Simulation summary

wurtzite BeO with Mg on 16.7% of the cation sites, stress-free, one quasi-random Be40Mg8O48 cell, single domain; r²SCAN (remark: not checked against measurements); elastic stiffness coefficient c11 (Voigt notation): 367 GPa; elastic stiffness coefficient c12 (Voigt notation): 129 GPa; elastic stiffness coefficient c13 (Voigt notation): 111 GPa; elastic stiffness coefficient c33 (Voigt notation): 358 GPa; elastic stiffness coefficient c44 (Voigt notation): 118 GPa
Σ9 (111)/(-1-15)[1-10] asymmetric tilt grain boundary in CsCl-type RuAl; RPBE (remark: not checked against measurements); ideal work of separation: 3.21 J/m2
single Ru adatom on a free-standing pristine 1H-MoS2 monolayer; r2SCAN+rVV10 (remark: not checked against measurements; assumes that the spin changes freely); barrier to cross the sheet from its landing position: 3.33 eV
bare Cu(111) slab, bis(ethylcyclopentadienyl)ruthenium adsorbed on a full inhibitor layer of aniline (bound by aniline → C6H6N* + ½ H2; 5.4 per nm²), less one molecule per cell,, 1.48 nm² cell, gas at 10 Pa; transition-state theory on optB88-vdW//r2SCAN+rVV10 (remark: not checked against measurements; with estimated vibrations); log10 of the equilibrium fractional coverage by the intact molecule at 250 °C, ignoring reactions: -6.6
cubic BAs (space group F-43m), interstitial H, in its lowest form at each charge; r²SCAN (remark: not checked against measurements); algebraically smallest eigenvalue of Pij, the elastic dipole tensor, in the +1 charge state with EF at the valence-band edge (positive if the crystal expands): 4.2 eV; intermediate principal value of the elastic dipole tensor (positive = expansive) for charge state +1, Fermi level at the VBM: 4.3 eV; largest principal elastic dipole component, q = +1, Fermi level referenced to and set at the VBM (positive sign for lattice dilation): 13.4 eV
amorphous HfO2 with 6.7 OH per nm², trimethylamine adsorbed, 1.19 nm² cell; optB88-vdW//r2SCAN+rVV10 (remark: not checked against measurements; one patch of a glass that a learned potential made); molecular ΔE_ads (negative for binding): -1.19 eV
Si2N2O (space group Cmc2_1, orthorhombic), F_O-V_Si associate, charge -2, spin 1/2, about C1 symmetry, nucleus: N with 2 Si at 1.68 Å, with the most spin; r2SCAN on HSE06 geometries; ¹⁴N quadrupole coupling constant e²qQ/h: 4.74 MHz; integrated spin magnetization in the atom's Voronoi volume: 0.736 electrons
a Si vacancy near the interface of pseudomorphic Si0.75Ge0.25 on Si(001), 2.1 Å into the Si0.75Ge0.25 from interface 1, at a site bonded to 4 Si; r²SCAN (remark: one site in one model; a nearby site is lower; a lower state of another sort isn't counted; the same calculation in HSE06 missed its lab check); Et − Ev (0/-1), Si0.75Ge0.25: 0.33 eV
amorphous In-Ga-Zn oxide (In:Ga:Zn = 2:3:1), O atom (bonded to 1 In and 2 Ga at 1.86 to 2.21 Å), defect-free, quenched sample 1; LAK on r2SCAN geometries (remark: such values missed their lab check; a learned potential made the glass); nuclear quadrupole coupling constant C_Q of ¹⁷O: 4.69 MHz
the reaction Co(tmeda)Cl2* + SiCl3* → Co(tmeda)Cl* + SiCl4* on Co/Si-terminated CoSi(100), tmeda: tetramethylethylenediamine; rev-vdW-DF2 (remark: the saddle has no imaginary mode on a rigid slab; the barrier may be far too high, as the path may not begin at the reactant's lowest pose); Co-Cl bond length in the transition state (breaking bond): 3.19 Å; d(Cl–Si) at the transition state for the incipient bond: 2.70 Å; net Bader charge on the adsorbate in the activated complex: -0.59 e; zero-point energy contribution to the forward activation barrier: -0.06 eV
Ca-doped polar orthorhombic ZrO2 (Pca2₁) with Ca on 3.12% of cation sites and charge-compensating vacancies on 1.56% of O sites, (111) film at -1% biaxial strain, one quasi-random Zr31CaO63 cell; PBEsol (remark: not checked against measurements); cell length a: 5.236 Å; lattice constant b: 5.040 Å; cell length c: 5.075 Å
low-density amorphous InGaZnO4 (4.75 g/cm³), O atom (bonded to 1 In and 2 Zn; 2.24 Å from the defect) at interstitial H (charge -1; as a hydroxyl; nearest metals Ga at 2.3 Å, Zn at 2.4 Å, In at 2.6 Å, Zn at 2.9 Å and In at 3.0 Å); r²SCAN (remark: not checked against measurements; a learned potential made the glass; metals trap two of the electrons, and in HSE06 such forms are almost never as stable as charge +1; without the cell's charged background, about 0.2 eV higher per unit of positive charge; with the core hole its sign may differ); O 1s BE shift (initial state only) vs. mean O BE of the defect-free film: -0.39 eV; change in the atom's initial-state O 1s binding energy on introducing the defect: -0.40 eV
CH3N on the (0001) surface of ruthenium; optB88-vdW//rev-vdW-DF2 (remark: the same calculation in rev-vdW-DF2 missed its lab check); ΔE_form with CH4, NH3 and H2 gases as the energy reference: -0.17 eV
the aqueous equilibrium [Zn(H2O)6]²⁺ + C5H5N ⇌ [Zn(C5H5N)(H2O)5]²⁺ + H2O, ligand, in any protonation state: pyridine; ωB97M-V/C-PCM//B3LYP-D4 with no outer waters (remark: the same calculation in ωB97M-V/SMD missed its lab check); lg K for complex formation at 25 °C: 2.7
Si(100)-(2×1) with one OH and one H on each dimer, all OH on the same side of the dimer row, etch step (*Si)2(*SiH)Si(OH) + HBr(g) → (*Si)2SiBr(OH) + *SiH2 (HBr breaking the Si-Si dimer bond), 1.18 nm² cell; ωB97M-V//r2SCAN+rVV10 with a CCSD(T) cluster correction (remark: not checked against measurements); adsorption energy of the unreacted molecule (negative = exothermic): -0.38 eV; ΔE from the separated reactants to the product: -1.09 eV
an isolated pair of neutral Tc and Lu atoms, lowest electronic state found, relative to the separate atoms; scalar-relativistic r2SCAN (remark: not checked against measurements; r2SCAN's free Tc atom has a configuration that isn't the lowest in CCSD(T)); interatomic potential at 1.8 Å: 0.155 eV; interatomic potential at 2 Å: -2.007 eV
Al2Ca3Si2 (space group Immm, orthorhombic), r2SCAN structure, axes a < b < c; PBEsol + Boltzmann transport with a constant mean free path (remark: the same calculation in r2SCAN missed its lab check; a component's sign depends on the scattering that is assumed; so anisotropic that a polycrystal's value can lie far from the mean); normal Hall coefficient at 295 K (low field along a, negative for n-type conduction): 2.32 ×10⁻¹⁰ m³/C; low-field Hall coefficient R0 for H ∥ b at T = 295 K: -2.34 ×10⁻¹⁰ m³/C; 295 K low-field ordinary Hall coefficient (B along c, electrons negative, holes positive): 4.34 ×10⁻¹⁰ m³/C; ordinary Hall effect (OHE) coefficient averaged over orientations at 295 K (weak field, negative for electrons): 1.44 ×10⁻¹⁰ m³/C
Al7ScN8 (space group Cm, monoclinic), Ru_i, an ordered alloy; DD-RSH-CAM (remark: a lower state may be missing; less sure for a partly filled d or f shell; this method missed its lab check); transition level ε(2+/3+) measured from the VBM: 1.45 eV; transition level ε(2+/3+) measured down from the CBM: 4.56 eV; transition level ε(+/2+) measured from the VBM: 3.73 eV; transition level ε(+/2+) measured down from the CBM: 2.28 eV; transition level ε(0/+) measured from the VBM: 4.01 eV; transition level ε(0/+) measured down from the CBM: 2.01 eV
CH3C(CH)CH adsorbate on the Al/Rh-terminated RhAl(110) facet; rev-vdW-DF2; adsorbate net charge from Bader charge analysis: -1.26 e; adsorbate-induced work function change, one adsorbate per 1.01 nm²: -0.59 eV; highest harmonic vibrational frequency of the adsorbate: 3025 cm^-1
GeO2 in the amorphous state, reaction Ge-O + HF → Ge-F + H-O of one molecule with one Ge-O bond, at one 1.76 Å bond picked as typical, with the attacked Ge bonded to O at 1.74, O at 1.76, O at 1.76 and O at 1.77 Å, and the leaving O to 2 Ge at an angle of 126° to the bond; r2SCAN on r2SCAN+rVV10 geometries (remark: the same calculation in r2SCAN+rVV10 missed its lab check on reaction energies; a learned potential made the glass; the attacked bond doesn't fully break); ΔEr with respect to the isolated gas molecule and the empty glass host (exothermic if < 0): 0.07 eV
wurtzite AlN doped with 16.7% Gd on the cation sites, (0001) film at -2% biaxial strain, one quasi-random Al40Gd8N48 cell, single domain; LDA (remark: the same calculation in r2SCAN+rVV10 missed its lab check); piezoelectric modulus d33,f of a laterally clamped film along the surface normal: 4.04 pm/V
gaseous CF3CH2CH3, name: 1,1,1-trifluoropropane; ωB97M-V without VV10//ωB97X-D3(BJ); dipole moment: 2.45 D; mean static electronic polarisability: 6.21 Å³
decomposition of surface-bound MoCl5 to surface-bound MoCl4 and Cl on Mo(110) with 3.6 coadsorbed C2H5 per nm², 1.12 nm² cell; rev-vdW-DF2 (remark: this method missed its lab check on clean surfaces' barriers; only an estimate, as no saddle converged; further bonds break past the saddle); transition-state level on the energy profile, with the gas-phase reactant as zero: -5.58 eV
beta-Si3N4 (space group P63/m), interstitial C, charge +2, Cs symmetry, atom: the defect's C, with 2 N and 2 Si as neighbours; r²SCAN (remark: the structure may be metastable in r2SCAN); Einstein frequency along the stiffest axis (all other atoms fixed): 986 cm^-1; middle principal Einstein frequency of the atom with the rest of the lattice held fixed: 893 cm^-1; lowest principal Einstein frequency of the atom with the rest of the lattice held fixed: 535 cm^-1